PtPdSe$_{4}$ in P2$_{1}$/c by MACE-MPA-0 (machine-learned potential) -> average volume per atom 20.1 Å^3/atom
ReTa in Cmmm, neutral Re$_{Ta}$, 32-atom supercell, Re-rich conditions by PET-OMAD-S (machine-learned potential) -> energy of formation 0.19 eV
zinc-blende gallium arsenide in F$\bar{4}$3m by PET-MAD-S 1.6 (machine-learned potential) -> VRH shear modulus G 40.75 GPa, VRH Young's modulus 100.5 GPa, elastic modulus C$_{11}$ 100.5 GPa, elastic modulus C$_{12}$ 43.85 GPa, elastic modulus C$_{44}$ 51.97 GPa, isotropic Poisson ratio (VRH) 0.233 [observed: shear modulus = 46.6 GPa, Young's modulus = 117 GPa, C11 = 119 GPa (cubic, 298 K), C12 = 54 GPa (zincblende, 298 K), C44 = 59.9 GPa (zincblende, single crystal, 77 K), Poisson's ratio = 0.24]
GaIn$_{3}$Se$_{4}$ in P3m1 by PBE+D3(BJ) -> unit-cell edge length a 3.956 Å, cell length c 16.54 Å
HfTiSi2 in Pmn21, (100) surface, 5.6 Å film by revPBE -> electronic DOS in a window of about ±0.2 eV centered on the Fermi energy 0.505 states/eV per atom
cobalt (Co), (001) slab, approx. thickness 12 Å, Fe instead of the outermost Co by GGA-PBE -> vacuum work function 4.71 eV
Ti$_{2}$CaSrO$_{6}$ in Fm$\bar{3}$m by HSE06 hybrid DFT (remark: doubtful: it includes the strain energy of another functional's geometry) -> enthalpy of mixing ΔH$_{mix}$ from the Pm$\bar{3}$m end members SrTiO$_{3}$ and CaTiO$_{3}$ 2.622 meV/atom
Sb$_{4}$Se$_{3}$SI$_{4}$ in Pm by DFT-LDA -> hole eff. mass (directional harmonic avg.) 0.897 m_0